With r²SCAN, we obtain for johachidolite CaAlB₃O₇(010) (top layer BO, then 2 O and, on the other side, top layer CaO, then BO) a mean E_surf of 1.32 J m⁻², a position of filled surface states above the valence band edge of 0.53 eV and an average tensile surface stress (τ_11 + τ_22)/2 of 0.2 N/m. With r²SCAN, we obtain for triclinic Ba₂CaReO₆(100) [P1̄] (top layer BaO₂, then O and, on the other side, top layer Ca, then BaO₂) a mean E_surf of 1.09 J m⁻² and an average tensile surface stress (τ_11 + τ_22)/2 of 1.1 N/m. Calculations on trigonal AgAsSeO₆(101̄1) [P312] (top layer 2 O, then As and, on the other side, top layer 2 O, then Se) with r²SCAN yield a mean E_surf of 0.60 J m⁻² and an average tensile surface stress (τ_11 + τ_22)/2 of 0.2 N/m. With r²SCAN, we obtain for the (100) surface of Sc4Cu3Ag [P4/mmm] (ending in Ag (out of Cu3Ag) over 4 Sc and, on the other side, ending in 3 Cu (out of Cu3Ag) over 4 Sc) a mean E_surf of 1.65 J m⁻² and an average tensile surface stress (τ_11 + τ_22)/2 of 1.2 N/m. Calculations on monoclinic CuCo₃(PO₄)₄(101̄) [Pm] (top layer 2 O, then O and Co) with r²SCAN yield a mean E_surf of 0.44 J m⁻² and an average tensile surface stress (τ_11 + τ_22)/2 of 0.0 N/m. With r2SCAN+rVV10, we obtain for trigonal ordered Cd₀.₅Zn₀.₅Te(101̄2) [P3m1] (top layer a half-occupied layer of Te, then Cd and, on the other side, top layer a half-occupied layer of Te, then Zn) a mean E_surf of 0.57 J m⁻², a position of filled surface states above the valence band edge of 0.37 eV and an average tensile surface stress (τ_11 + τ_22)/2 of 0.1 N/m. With r²SCAN, we obtain for the (01-12) surface of CaSc3(BO3)4 [R32] (ending in O over CaBO (out of CaScB2O2) and O and, on the other side, ending in O over ScBO (out of CaScB2O2), O and O) a mean E_surf of 0.92 J m⁻² and an average tensile surface stress (τ_11 + τ_22)/2 of 0.4 N/m. With r²SCAN, we obtain for the (011) surface of ZnMnCrS4 [Imma] (ending in Cr over Zn and, on the other side, ending in Zn over 3 S) a mean E_surf of 0.91 J m⁻² and an average tensile surface stress (τ_11 + τ_22)/2 of -0.3 N/m. With r²SCAN, we obtain for orthorhombic Dy₂CuGe₆(011) [Amm2] (top layer Ge, then Ge and Cu and, on the other side, top layer Ge, then Dy, Ge and Ge) a mean E_surf of 0.89 J m⁻² and an average tensile surface stress (τ_11 + τ_22)/2 of 1.2 N/m. With r²SCAN, we obtain for the (11-21) surface of Zr3NiRhPdAl3 [P-6] (ending in NiAl over Zr and, on the other side, ending in RhPd over 2 Zr) a mean E_surf of 1.84 J m⁻² and an average tensile surface stress (τ_11 + τ_22)/2 of 1.8 N/m. Calculations on the (001) surface of La6SiP2Se3 [C2/m] (ending in P over La, Se, La and P and, on the other side, ending in La over Se, La and Si) with r2SCAN+rVV10 yield a mean E_surf of 1.42 J m⁻² and an average tensile surface stress (τ_11 + τ_22)/2 of 0.0 N/m. With r2SCAN+U, we obtain for the (100) surface of CoSb2O4 [P42/m] (ending in SbO2 (out of Sb2O2) over Sb, O, O, 2 Co, O, O, Sb, SbO2, Sb2O2 and O and, on the other side, ending in SbO2 over Sb (out of Sb2O2) and O) a mean E_surf of 0.44 J m⁻², a position of filled surface states above the valence band edge of 0.54 eV and an average tensile surface stress (τ_11 + τ_22)/2 of 0.2 N/m. Calculations on rhombohedral Ca₃Ni₇B₂(101̄1) [R3̄m] (top layer Ca, then Ni, Ca and B and, on the other side, top layer Ni, then Ca and B) with r²SCAN yield a mean E_surf of 1.55 J m⁻² and an average tensile surface stress (τ_11 + τ_22)/2 of 2.2 N/m. Calculations on cubic Ta₃Al₂C(111) [P4₁32] (top layer Al, then Ta₃C and, on the other side, top layer 3 Al, then 3 Ta) with r²SCAN yield a mean E_surf of 2.61 J m⁻² and an average tensile surface stress (τ_11 + τ_22)/2 of 1.8 N/m. Calculations on tetragonal Fe₇Zn(101) [I4/mmm] (top layer Zn, then Fe and, on the other side, top layer Fe, then Fe, Fe, Fe, Fe, Fe and Fe) with r²SCAN yield a mean E_surf of 2.42 J m⁻² and an average tensile surface stress (τ_11 + τ_22)/2 of 1.8 N/m. Calculations on hexagonal TmMnGe(112̄0) [P6̄2m] (top layer Mn, then 2 Tm and, on the other side, top layer 2 Mn, then 3 Ge) with r²SCAN yield a mean E_surf of 1.41 J m⁻² and an average tensile surface stress (τ_11 + τ_22)/2 of 0.7 N/m. With r²SCAN, we obtain for cubic Sc₃Zn₃O(110) [Fd3̄m] (top layer Zn, then 2 Sc and, on the other side, top layer Sc₂Zn₃O, then Zn) a mean E_surf of 1.56 J m⁻² and an average tensile surface stress (τ_11 + τ_22)/2 of 1.2 N/m. Calculations on the (110) surface of Ca2Ir2O7 [Fd-3m] (ending in 2 O over CaIr and, on the other side, ending in CaIrO3 over 2 O) with r²SCAN yield a mean E_surf of 1.54 J m⁻² and an average tensile surface stress (τ_11 + τ_22)/2 of 0.6 N/m. Calculations on orthorhombic MnFe₅(100) [Amm2] (top layer MnFe₂, then 3 Fe and, on the other side, top layer 3 Fe, then MnFe₂) with r²SCAN yield a mean E_surf of 2.09 J m⁻² and an average tensile surface stress (τ_11 + τ_22)/2 of 0.7 N/m. Calculations on the (331) surface of La2Fe2O7 [Fd-3m] (ending in 2 O over O, LaFe3, O, 2 O, 2 O and La3FeO2 and, on the other side, ending in 2 O over 2 O and La3FeO2) with r²SCAN yield a mean E_surf of 0.62 J m⁻² and an average tensile surface stress (τ_11 + τ_22)/2 of 1.6 N/m. Calculations on cubic DyCu₄Ag(110) [F4̄3m] (top layer DyCu₂Ag, then 2 Cu and, on the other side, top layer 2 Cu, then DyCu₂Ag) with r²SCAN yield a mean E_surf of 1.65 J m⁻² and an average tensile surface stress (τ_11 + τ_22)/2 of 0.9 N/m. Calculations on triclinic BaV₈O₁₆(011) [P1̄] (top layer Ba, then 2 O and, on the other side, top layer 2 O, then 2 V) with r²SCAN yield a mean E_surf of 0.88 J m⁻² and an average tensile surface stress (τ_11 + τ_22)/2 of -0.8 N/m. Calculations on tetragonal Fe₂PdAl₃(001) [P4/mmm] (top layer Pd, then Al and, on the other side, top layer Al, then Fe, Al and Fe) with r²SCAN yield a mean E_surf of 1.86 J m⁻² and an average tensile surface stress (τ_11 + τ_22)/2 of 1.4 N/m. Calculations on tetragonal YRh₄ZnIn₂(001) [P4/mmm] (top layer a half-occupied layer of Rh, then ZnIn and, on the other side, top layer a half-occupied layer of Rh, then YIn) with r²SCAN yield a mean E_surf of 1.88 J m⁻² and an average tensile surface stress (τ_11 + τ_22)/2 of 0.4 N/m. With r²SCAN, we obtain for the (01-15) surface of Sc8CN3 [R-3m] (ending in 2 Sc over 2 N and, on the other side, ending in 2 Sc over CN) a mean E_surf of 1.52 J m⁻² and an average tensile surface stress (τ_11 + τ_22)/2 of 1.4 N/m. Calculations on cubic Mn₂Co₂₁B₆(100) [Fm3̄m] (top layer 2 Mn, then B and, on the other side, top layer B, then 4 Co) with r²SCAN yield a mean E_surf of 2.58 J m⁻² and an average tensile surface stress (τ_11 + τ_22)/2 of 1.1 N/m. With r²SCAN, we obtain for hexagonal MnNb₃Se₆(101̄1) [P6₃22] (top layer Se, then Nb and Se) a mean E_surf of 1.07 J m⁻² and an average tensile surface stress (τ_11 + τ_22)/2 of 0.2 N/m. With r²SCAN, we obtain for half-Heusler HfRuSb(100) (top layer Ru, then HfSb and, on the other side, top layer HfSb, then Ru) a mean E_surf of 1.60 J m⁻² and an average tensile surface stress (τ_11 + τ_22)/2 of 2.5 N/m. With r²SCAN, we obtain for rhombohedral BiZn₂SbO₆(112̄0) [R3] (top layer O, then 2 O and BiZn₂Sb and, on the other side, top layer 2 O, then O and BiZn₂Sb) a mean E_surf of 0.99 J m⁻², an offset of the empty surface band minimum below the bulk CBM of 0.16 eV and an average tensile surface stress (τ_11 + τ_22)/2 of 1.7 N/m. With r²SCAN, we obtain for hexagonal Y₅In₃(101̄0) [P6₃/mcm] (top layer YIn, then Y and, on the other side, top layer Y, then Y and In) a mean E_surf of 1.09 J m⁻² and an average tensile surface stress (τ_11 + τ_22)/2 of 0.4 N/m. With r²SCAN, we obtain for tetragonal CaPdAgGe₂(101) [I4̄m2] (top layer a half-occupied layer of Ca, then Pd and, on the other side, top layer a half-occupied layer of Ca, then Ag) a mean E_surf of 0.97 J m⁻² and an average tensile surface stress (τ_11 + τ_22)/2 of 0.6 N/m. With r²SCAN, we obtain for orthorhombic Cu₂ZnSiSe₂S₂(111) [Fmm2] (top layer a half-occupied layer of Zn, then S and, on the other side, top layer a half-occupied layer of Zn, then Se) a mean E_surf of 0.52 J m⁻² and an average tensile surface stress (τ_11 + τ_22)/2 of 0.0 N/m.